{"compound": "tantalum diboride", "space_group": "I41/amd", "system": "(1 0 0) face, 9.5 Å thick film", "method": "r2SCAN", "mean distance to the closest neighbouring atom [angstrom]": 1.974, "z_max − z_min of the slab's atomic positions [angstrom]": 8.058, "closest atom–atom distance [angstrom]": 1.758}
{"compound": "D022 tantalum trialuminide", "system": "substitutional titanium impurity at the aluminum site (site 1 of 2), dopant: Ti, 6.67%", "method": "r2SCAN+SOC", "N(E) within ~0.4 eV of EF [states/eV per atom]": 0.247}
{"compound": "ReMoTiS6", "space_group": "Cm", "system": "two-dimensional structure, 2-layer-thick film", "method": "r2SCAN+D3(BJ)", "N(E) within ~0.2 eV of EF [states/eV per atom]": 0.179}
{"compound": "SnPtMg2", "space_group": "P63/mmc", "system": "(0001) face, 12.6 Å thick film", "method": "PBEsol", "surface energy γ [J/m^2]": 0.98}